First-principles data

Task: estimate the SCAN+rVV10 result for Ga₆AlAs₄Sb₃ (P1).
Answer: computed maximum bandgap in the neighbourhood of the Fermi energy 0.341 eV and computed E_LUMO − E_HOMO 0.341 eV